Computed values

At the r2SCAN+rVV10 level, Sn4InKS10 (C2/m, monoclinic) (orbitals: In K S Sn) shows a monolayer CBM Sn(s) fraction of 36 % and a Sn p-orbital character of the CBM in the freestanding monolayer of 1 %.